Computed values

| Crystal | Symmetry | Case | Theory | Result |
|---|---|---|---|---|
| tetragonal Fe3Pt2Ni | P4/mmm | - | PBEsol | density of states N(E) averaged over approximately EF ± 0.2 eV 0.696 states/eV per atom; spin polarization P close to the Fermi level -45.39 %; maximum atom-resolved spin moment 2.854 Bohr magnetons |
| rhombohedral La3P2 | R-3m | (11-20)-oriented surface, 8.3 Å film | PBEsol | density of states N(E) averaged over approximately EF ± 0.2 eV 1.016 states/eV per atom |
| WCo | R-3m | (11-20) surface, 8.0 Å film | PBEsol | density of states N(E) averaged over approximately EF ± 0.2 eV 1.204 states/eV per atom; spin polarization P close to the Fermi level -10.48 %; maximum atom-resolved spin moment 0.710 Bohr magnetons |
| TiVGe | I4/mmm | - | LDA | density of states N(E) averaged over approximately EF ± 0.2 eV 0.602 states/eV per atom |
| Ti2Ta | - | (10-11) film, about 9 Å thick, with Hf for the outermost Ti | WC | density of states N(E) averaged over approximately EF ± 0.2 eV 1.493 states/eV per atom |
| Mg2YAg | F-43m | (110) surface, 5.0 Å film | r2SCAN | density of states N(E) averaged over approximately EF ± 0.2 eV 0.718 states/eV per atom |
| tetragonal Ti2NbRu3 | P4/mmm | - | HSE06 | density of states N(E) averaged over approximately EF ± 0.2 eV 0.322 states/eV per atom |
| orthorhombic CoPt3Ni2 | Cmmm | (010)-oriented surface, 17.0 Å film | PBEsol | density of states N(E) averaged over approximately EF ± 0.2 eV 1.302 states/eV per atom; spin polarization P close to the Fermi level -49.80 %; maximum atom-resolved spin moment 2.087 Bohr magnetons |